Formula & Symmetry & Case & Theory & Remark & Result \\
\hline
Rh & Fm-3m & cleavage through a sheet of In on Rh sites in the (111) plane, 4.0 In per nm² or 1 per 4 primitive cells of the plane, neutral cell, cut between atomic planes 2.19 Å apart & DFT (r2SCAN) & not checked against measurements; r2SCAN probably overstates the clean faces' magnetism & energy per unit cross-sectional area to cleave into two relaxed surfaces 3.81 J/m² \\
hexagonal zirconium boride (ZrB$_2$) & P6/mmm, #191 & Ta$_{Zr}$ center & DFT (r2SCAN) & - & partial charge on tantalum from Bader analysis 1.46 e; local magnetic moment on Ta 0 μ_B; V$_{rel}$ -4.2 Å³; d$_{min}$(Ta-B) 2.52 Å; d$_{min}$(Ta-Zr) 3.16 Å \\
Cl* on Ni/Si-terminated NiSi(111) with 1.7 CH$_2$CHCH$_2$* per nm² & - & surface cell area 1.16 nm² & rev-vdW-DF2 & - & nearest surface Si distance from adsorbate Cl 2.12 Å \\
amorphous SiO$_2$ with 4.1 × 10¹⁴ F atoms/cm² & - & etch step (*O)3SiF + CH3F(g) → (*O)2SiF2 + *OCH3 (CH3F breaking the Si-O back bond), at the Si atom initially bonded to one F (1.56 Å) and three O (1.61, 1.62, 1.64 Å), 1.61 Å bond cleaved, 1.45 nm² surface cell & transition-state theory on rev-vdW-DF2//r²SCAN+rVV10 & r2SCAN+rVV10 missed its lab check on barriers; one patch of a glass that a learned potential made; one site of one small amorphous model; other bonds change too; the surface is metastable, as it has a lower form & base-10 logarithm of the reaction rate in s⁻¹ per unoccupied site, starting from the gaseous reactant at 1 Torr and 25 °C -35.6; base-10 logarithm of the reaction rate in s⁻¹ per unoccupied site, starting from the gaseous reactant at 1 Torr and 250 °C -19.5; base-10 logarithm of the reaction rate in s⁻¹ per unoccupied site, starting from the gaseous reactant at 1 Torr and 600 °C -10.6; log base 10 of the per-second reaction rate constant of the adsorbed species at 25 °C -29.9; log base 10 of the per-second reaction rate constant of the adsorbed species at 250 °C -12.0; log base 10 of the per-second reaction rate constant of the adsorbed species at 600 °C -2.4 \\
Ag at the coincidence interface of Ir(111) with Ti-terminated TiN(111) & - & one solute atom per 1.02 nm², matched at 16:13 surface cells, rotated by 13.9°, TiN strained by 0.8% and 0.8% & RPBE & not checked against measurements; an idealized interface, with no sites tried inside the TiN & solute segregation energy to the lowest-energy site from a substitutional site in bulk Ir (negative if bound) -0.38 eV \\
amorphous SiO2 between Mo(110) electrodes with 1.8 more O per nm² & - & O atom (bonded to 2 Si at 1.62 Å with an angle of 126°; 3.4 Å from the defect's centre; 4.2 Å into the amorphous SiO2 from the electrode's outer plane) at interstitial F (1.7 Å into the amorphous SiO2 from the electrode's outer plane) in a stack & PBEsol ΔSCF on r²SCAN geometries & atoms' shifts narrowly missed their lab check; one small model of the interface; the stack has a lower, rebuilt form & O 1s CLS vs. the same atom with the defect absent -0.03 eV; contribution of initial-state effects to the oxygen 1s XPS shift compared with the same atom without the defect -0.06 eV; ΔE$_B$^final(O 1s), screening term only, vs. the same atom without the defect 0.03 eV \\
ferroelectric LiNbO3 & R3c & Br on O's site & DD-RSH-CAM & an unsure finite-size correction; a lower state may be missing; this method missed its lab check & (5+/7+) CTL above the VBM 1.96 eV; (5+/7+) CTL below the CBM 4.23 eV \\
2H-MoTe2 (P63/mmc) with Ti on 4.17% of the Mo sites (5.4×10²⁰ cm⁻³) & - & bulk layered crystal, periodic array of neutral dopants, at the undoped r2SCAN+rVV10 lattice, site symmetry mm2, no spin-orbit coupling & LAK on r²SCAN+rVV10 geometries & not checked against measurements; another form is close in energy, and other methods may prefer it & doping-induced shift of the lowest level of the split valence band edge (minority spin) -0.292 eV; minority-spin spectral weight of the lowest VBM sublevel 19 %; minority-spin VB edge shift (doped − undoped), second-lowest split level -0.147 eV; spectral weight of the second-lowest-energy component of the split valence band maximum in the minority-spin channel 8 %; third-lowest split VBM level, shift on doping, minority spin 0.041 eV; share of the valence band edge spectral weight carried by its third-lowest sublevel, minority spin 27 % \\